formula & method & length of the newly formed Pt–Cl bond in the first product [Å] & Mayer bond index for the Pt-Cl bond formed in the first product & charge on Pt in the first product from Hirshfeld population analysis [e] & interatomic distance R(Al-C) of the newly created bond in the second product [Å] & Al–C Mayer bond order in the second product (new bond) & Hirshfeld atomic charge of Al in the second reaction product [e] \\
\hline
the gas-phase ligand exchange Pt(CH3)3Cp + AlCl3 → Pt(CH3)2CpCl + Al(CH3)Cl2 & ωB97X-D3(BJ) & 2.31 & 0.82 & 0.49 & 1.93 & 1.13 & 0.56 \\